Simulation summary

neighboring Sr–vacancy pair in HfO$_2$ (4-fold vacancy site, Δμ(O) = −2 eV) was studied in VASP (PBEsol, Makov-Payne), where its energy depth of the first captured electron equals 1.23 eV, its relaxation energy E$_{rel}$ of the first electron equals 1.03 eV and its correlation energy (U) equals 0.552 eV.
Within VASP (HSE06 single points, Freysoldt), three-coordinated O vacancy next to the Sr dopant in ZrO$_2$ (Δμ(O) = −2 eV) is found to have an energy depth of the first captured electron of 1.26 eV, a relaxation energy E$_{rel}$ of the first electron of 0.932 eV and a binding energy of 1.65 eV.
lone Sn in Y2O3 at Δμ(O) = −3 eV was studied in HSE06, where its energy depth of the first captured electron equals 1.31 eV, its relaxation energy E$_{rel}$ of the first electron equals 1.44 eV, its optical depth of the first trapped electron equals 2.75 eV and its binding energy equals 0.000 eV.